First-principles data

single Ar atom inserted into amorphous WSi$_2$, energetically preferred site, mean of the cells
functional: DFT-r2SCAN
remark: a most stable site has a host atom moved to another place, and a lower one may have been missed; a learned potential made the glass
d$_{min}$(Ar–host): 2.65 Å
number of nearest neighbors of Ar: 13